First-principles data

At the HSE06+D3(BJ) level, Ti3SeTe5 [P3m1, trigonal] (strained +3% in shear between [1-100] and [11-20]) shows a density of states within about 0.2 eV of the Fermi level of 0.242 states/eV per atom. According to DFT-PBEsol, Hf3S4SeTe [P3m1, trigonal] has a density of states within about 0.2 eV of the Fermi level of 0.192 states/eV per atom. According to DFT (LDA), AgMnS2 [P6_3/mmc, hexagonal] has a density of states within about 0.2 eV of the Fermi level of 0.394 states/eV per atom, a spin polarisation near the Fermi level of -57.16 % and a largest spin moment on one atom of 1.944 μB. According to LDA (VWN), MoW7 [P4/mmm] has a density of states within about 0.2 eV of the Fermi level of 0.534 states/eV per atom. According to DFT (r2SCAN), CdSnBi2 [Fm-3m] (at 1.5 GPa) has a density of states within about 0.2 eV of the Fermi level of 0.534 states/eV per atom and a mean Fermi velocity of 9.226 10⁵ m/s. According to AM05, BaIr2BAs [I4mm, tetragonal] has a density of states within about 0.2 eV of the Fermi level of 0.285 states/eV per atom. At the DFT-PBEsol level, Cd2BiCl [R3m] shows a density of states within about 0.2 eV of the Fermi level of 0.209 states/eV per atom and a mean Fermi velocity of 4.273 10⁵ m/s. At the DFT-PBEsol level, MnPd4Cu3Ni [Fmm2, orthorhombic] (under 4 GPa pressure) shows a density of states within about 0.2 eV of the Fermi level of 0.639 states/eV per atom, a spin polarisation near the Fermi level of -3.28 % and a largest spin moment on one atom of 3.516 μB. At the DFT-PBEsol level, HfNbF6 [Fm-3m, cubic] (remark: doubtful: a missing or small moment may come from starting with too little spin, or none) shows a density of states within about 0.2 eV of the Fermi level of 1.211 states/eV per atom, an elastic constant C11 of 264.7 GPa, an elastic constant C12 of 17.62 GPa and an elastic constant C44 of -0.61 GPa. At the MS-B86bl level, Mo3Sb [Pm-3n, cubic] (under biaxial strain of +2% in the (001) plane) shows a density of states within about 0.2 eV of the Fermi level of 0.707 states/eV per atom. According to PBEsol+U, BaPt4Ag [F-43m, cubic] has a density of states within about 0.2 eV of the Fermi level of 0.532 states/eV per atom. At the hybrid DFT (HSE06) level, TaMnPd6 [P4/mmm, tetragonal] shows a density of states within about 0.2 eV of the Fermi level of 0.194 states/eV per atom, a spin polarisation near the Fermi level of 17.97 % and a largest spin moment on one atom of 4.500 μB. According to DFT (r2SCAN), RhSn2 [Fm-3m, cubic] has a density of states within about 0.2 eV of the Fermi level of 0.375 states/eV per atom, a mean Fermi velocity of 8.586 10⁵ m/s, a shear modulus (Hill average) of 33.93 GPa, a Young's modulus (Hill average) of 92.60 GPa, an elastic constant C11 of 163.0 GPa and an elastic constant C12 of 89.47 GPa. According to DFT (LDA), Hf2RuPt3Si4 [P-4m2, tetragonal] (under 15 GPa pressure) has a density of states within about 0.2 eV of the Fermi level of 0.316 states/eV per atom. At the N12 level, CdZnTe2 [P4/mmm, tetragonal] shows a density of states within about 0.2 eV of the Fermi level of 0.501 states/eV per atom, a mean Fermi velocity of 5.009 10⁵ m/s, a shear modulus (Hill average) of 19.47 GPa, a Young's modulus (Hill average) of 51.91 GPa, an elastic constant C11 of 77.74 GPa and an elastic constant C12 of 45.26 GPa. At the HSE12s level, Sc2O [P-3m1, trigonal] shows a density of states within about 0.2 eV of the Fermi level of 0.697 states/eV per atom and a mean Fermi velocity of 3.804 10⁵ m/s. According to DFT (LDA), MgCd2Ni2O5 [Cm, monoclinic] has a density of states within about 0.2 eV of the Fermi level of 0.372 states/eV per atom, a spin polarisation near the Fermi level of -15.36 % and a largest spin moment on one atom of 1.124 μB. At the BLYP level, W2CoAl3 [R-3m, rhombohedral] (+3% (0001) biaxial strain, out-of-plane dimension fixed) shows a density of states within about 0.2 eV of the Fermi level of 0.324 states/eV per atom. According to BLYP, Ni2Al [I4/mcm, tetragonal] has a density of states within about 0.2 eV of the Fermi level of 0.625 states/eV per atom. At the DFT (r2SCAN) level, Nb7Ru [Im-3m, cubic] (uniaxial [001] strain of +4.5%) shows a density of states within about 0.2 eV of the Fermi level of 1.019 states/eV per atom, an energy relative to the unstrained cell of 21.16 meV/atom and a uniaxial stress, positive in tension of 9.111 GPa. According to DFT (LDA), Ti5Cr [Cmmm] has a density of states within about 0.2 eV of the Fermi level of 1.328 states/eV per atom. At the hybrid DFT (HSE06) level, ScPdSn [P-62m, hexagonal] (uniaxial [0001] strain of +2%) shows a density of states within about 0.2 eV of the Fermi level of 0.247 states/eV per atom. At the r2SCAN+rVV10 level, CoNiCu3 [Imm2, orthorhombic] shows a density of states within about 0.2 eV of the Fermi level of 0.493 states/eV per atom, a spin polarisation near the Fermi level of -36.17 % and a largest spin moment on one atom of 1.994 μB. According to DFT (r2SCAN), HfTe2 (hafnium ditelluride) [P6_3mc, hexagonal] has a density of states within about 0.2 eV of the Fermi level of 0.189 states/eV per atom.